Simulation summary

- Ag3C4LiMg2O12 in No. 1: DFT-PBE (remark: doubtful: it includes the strain energy of another functional's geometry) energy of mixing from Ag2MgC2O6 and Li2MgC2O6 in the R-3 structure 12.10 meV/atom